| compound | space group | system | functional | remark | result |
|---|---|---|---|---|---|
| trigonal Al3Pt2 | P-3m1, no. 164 | freestanding (10-10) thin film (t = 2.99 nm), 25 atomic layers, both faces Al-terminated, 300 K, current along [1-210], by projection on atomic spheres | r2SCAN | - | share of the ballistic conductance (layer 7 from the top, Al) 0.9 %; share of the ballistic conductance (layer 8 from the top, Al/Pt) 6.2 %; share of the ballistic conductance (layer 9 from the top, Al/Pt) 6.0 %; share of the ballistic conductance (layer 10 from the top, Al) 0.9 %; share of the ballistic conductance (layer 11 from the top, Al/Pt) 6.2 %; share of the ballistic conductance (layer 12 from the top, Al/Pt) 6.3 % |
| tetragonal HfAl3 | I4/mmm, no. 139 | freestanding (101) thin film (t = 2.96 nm), D022 structure, 33 atomic layers, both faces Al-terminated and cut 0.90 Å above the next Al layer, 300 K, current along [010], by projection on atomic spheres | r2SCAN | partly reconstructed from the ideal cut | share of the ballistic conductance (layer 1 from the top, Al) 2.1 %; share of the ballistic conductance (layer 2 from the top, Al) 0.9 %; share of the ballistic conductance (layer 3 from the top, Hf) 9.1 %; share of the ballistic conductance (layer 4 from the top, Al) 1.0 %; share of the ballistic conductance (layer 5 from the top, Al) 1.1 %; share of the ballistic conductance (layer 6 from the top, Al) 0.7 % |
| tetragonal niobium monoarsenide | I41md, no. 109 | freestanding (100) thin film (t = 0.69 nm), 4 atomic layers, with 2.4 O atoms/nm² adsorbed in an ordered layer on the top face, 300 K, current along [010], by projection on atomic spheres | r2SCAN | a slightly lower magnetic state may exist | share of the ballistic conductance (on the adsorbed O) 0.7 %; share of the ballistic conductance (layer 1 from the top, Nb/As) 15.9 %; share of the ballistic conductance (layer 2 from the top, Nb/As) 18.3 %; share of the ballistic conductance (layer 3 from the top, Nb/As) 23.7 %; share of the ballistic conductance (layer 4 from the top, Nb/As) 41.3 % |
| orthorhombic titanium disilicide | Fddd, no. 70 | freestanding (010) thin film (t = 0.62 nm), with a the shortest axis and c the longest, 9 atomic layers, both faces Si-terminated and cut 0.72 Å above the next Ti layer, with 4.9 O atoms/nm² adsorbed in an ordered layer on the top face, 300 K, current along [100], by projection on atomic spheres | r2SCAN | very sensitive to the Fermi level | share of the ballistic conductance (on the adsorbed O) 1.6 %; share of the ballistic conductance (layer 1 from the top, Si) 1.0 %; share of the ballistic conductance (layer 2 from the top, Ti) 16.8 %; share of the ballistic conductance (layer 3 from the top, Si) 1.7 %; share of the ballistic conductance (layer 4 from the top, Si) 2.9 %; share of the ballistic conductance (layer 5 from the top, Ti) 17.9 % |